InF3(01-12), reaction In(acnac)* + 2 F* → In vacancy + InF2(acnac)(g) (acnac = 4-iminopent-2-en-2-olate) at a top In atom (originally bonded to 6 F), 1.17 nm² cell by HSE06-D3(BJ)//r2SCAN+rVV10 (remark: not checked against measurements) -> energy to desorb the etch product 4.36 eV
AlH2 on the Al-terminated (110) surface of D0₂₃ ZrAl3 by rev-vdW-DF2 (remark: this method missed its lab check) -> formation energy relative to Al(s) and H2(g) -0.35 eV